DFT results

MnPtCoSn (F-43m, cubic); PBEsol; magnetic moment 1.33 μB/atom
ordered Ta1.5Nb0.5O5 (P1, triclinic), uniaxial [100] strain of +1.5%; evGW0@r2SCAN; theoretical energy band gap 4.70 eV
InBiSb2S3Te3 (Pm); rev-vdW-DF2 (remark: doubtful: the gap is so narrow that the bands may be inverted); average electron effective mass 0.21 m0
EuCuSF (P4/nmm, tetragonal), +2% uniaxial deformation along [001], cell otherwise fixed; PET-OMat-S (machine-learned potential); elastic strain energy 1.874 meV/atom; longitudinal stress in uniaxial tension (+) or compression (−) 1.813 GPa
MnRh2TeO8 (P2/m, monoclinic); r2SCAN; unit-cell edge length a 4.479 Å; lattice constant b 6.144 Å; cell length c 4.587 Å; ρ 6.794 g/cm³; nearest-neighbor distance averaged over all atoms 1.939 Å; interaxial angle β in the conventional cell 90.90 °
HfMoZr4N6 (Pm, monoclinic), uniaxial [001] strain of +2.4%; r2SCAN+rVV10; V/N 11.7 Å^3/atom
B6N5Sb (Cm); PBEsol; V/N 8.9 Å^3/atom
gadolinium aluminum garnet (Gd3Al5O12); PET-OMat-S (machine-learned potential); V/N 11.4 Å^3/atom
KLiCrO4 (I-4, tetragonal), biaxially strained by +2% in the (001) plane; HSE06; unit-cell edge length a 5.668 Å; cell length c 7.811 Å; ρ 2.144 g/cm³; nearest-neighbor distance averaged over all atoms 1.848 Å; shortest O–X distance (X in the first shell) 1.631 Å; distance from oxygen to the furthest atom in its first coordination sphere 1.631 Å
ScHfIrCo (F-43m, cubic), (110)-plane biaxial strain: +2%, cell clamped out of plane; MS-PBEl; magnetic moment 0.27 μB/atom
ordered Rb2Al2.5In0.5 (Imm2, orthorhombic), biaxially strained by +1% in the (001) plane; r2SCAN; V/N 33.9 Å^3/atom
Ta2Pd3Au4 (C2/m); PET-MAD-S 1.6 (machine-learned potential); lowest q = 0 optical phonon frequency ν_opt (minus sign if imaginary) 60.76 1/cm